Calculations on strontium zincate (SrZnO2) (#62) (temperature: 300, carriers: electrons, doping: 19) with strained cells' stresses (r2SCAN+rVV10) yield a longitudinal elastic constant supplied to AMSET of 180 GPa.